DFT results

Crystal	System	Functional	Largest Cl-W-P angle [degrees]
gaseous WCl5(PMe3)	name: pentachloro(trimethylphosphine)tungsten	ωB97X-D3(BJ)	170